| formula | symmetry | functional | result |
|---|---|---|---|
| Ca3Pd4Si4 | I-43m | r²SCAN | Pd quadrupolar coupling constant C_Q (absolute value) 14.6 MHz; highest-frequency Pd NQR line 4.39 MHz; EFG tensor eigenvalue V_zz for Si -4.06 ×10²¹ V/m²; Si-site field-gradient asymmetry parameter 0.00 |
| Nb4Ni2N | Fd-3m | r²SCAN | N quadrupolar coupling constant C_Q (absolute value) 0.138 MHz; highest-frequency N NQR line 0.104 MHz |
| ZnMnGe2O6 | P21/c | r2SCAN+U | Mn quadrupolar coupling constant C_Q (absolute value) 16.1 MHz; highest-frequency Mn NQR line 4.40 MHz |
| Li2ScTiO4 | Imm2 | r2SCAN+U | Ti quadrupolar coupling constant C_Q (absolute value) 38.4 MHz; highest-frequency Ti NQR line 8.15 MHz |
| CrBO3 | R-3c | r2SCAN+U | B quadrupolar coupling constant C_Q (absolute value) 2.75 MHz; highest-frequency B NQR line 1.38 MHz; EFG tensor eigenvalue V_zz for O -8.45 ×10²¹ V/m²; O-site field-gradient asymmetry parameter 0.26; O quadrupolar coupling constant C_Q (absolute value) 5.23 MHz; highest-frequency O NQR line 1.55 MHz |
| La3Co2Ga2N3 | I4/mmm | r²SCAN | Ga quadrupolar coupling constant C_Q (absolute value) 3.18 MHz; highest-frequency Ga NQR line 1.59 MHz |
| PdAuZn4 | C2/m | r²SCAN | Zn quadrupolar coupling constant C_Q (absolute value) 14.0 MHz; highest-frequency Zn NQR line 4.13 MHz |
| Sc3Mg2Ni2 | Cmmm | r²SCAN | Ni quadrupolar coupling constant C_Q (absolute value) 16.7 MHz; highest-frequency Ni NQR line 9.19 MHz |
| Cs2MnV2O6Br2 | Cmm2 | r2SCAN+U | Mn quadrupolar coupling constant C_Q (absolute value) 70.6 MHz; highest-frequency Mn NQR line 20.9 MHz; EFG tensor eigenvalue V_zz for V 3.80 ×10²¹ V/m²; V-site field-gradient asymmetry parameter 0.92; V quadrupolar coupling constant C_Q (absolute value) 4.78 MHz; highest-frequency V NQR line 0.930 MHz |
| C10H8MnN6O4S2 | P-1 | r2SCAN+rVV10 | S quadrupolar coupling constant C_Q (absolute value) 33.1 MHz; highest-frequency S NQR line 16.5 MHz |
| TlAgGa2Cl8 | R-3 | r2SCAN+rVV10 | Ga quadrupolar coupling constant C_Q (absolute value) 1.31 MHz; highest-frequency Ga NQR line 0.654 MHz |
| BaMn(PO4)2 | C2/m | r2SCAN+U | Mn quadrupolar coupling constant C_Q (absolute value) 19.0 MHz; highest-frequency Mn NQR line 5.64 MHz; EFG tensor eigenvalue V_zz for P -2.38 ×10²¹ V/m²; P-site field-gradient asymmetry parameter 0.14 |